Calculated properties

Sc4InC2Pb (P-6m2) by PET-OMAD-S (machine-learned potential) => bulk modulus 78 GPa
Co1 Cu1 Pd4 W2 (P4/mmm, tetragonal) by SevenNet-0 (machine-learned potential) => bulk modulus 225 GPa
In4 Sb1 Se3 (I4/mmm, tetragonal) by PET-OMAD-S (machine-learned potential) => bulk modulus 57 GPa
TaTi2Mo13 (P4/mmm) by PET-MAD-S 1.6 (machine-learned potential) => bulk modulus 175 GPa
Ag1 Au1 (P21/m, monoclinic) by r²SCAN => bulk modulus 126 GPa
Al2 Mg1 P2 (P63/mmc, hexagonal) by r²SCAN => bulk modulus 78 GPa
Hf2 In1 O7 Y1 (Imma, orthorhombic) by GGA-PBEsol => bulk modulus 172 GPa
TiCu2Al (P4/mmm) by GGA-PBEsol => bulk modulus 138 GPa